Calculated properties

AlGa4P5 (space group I-4m2, tetragonal) was studied in r2SCAN, where its computed smallest direct gap equals 1.853 eV.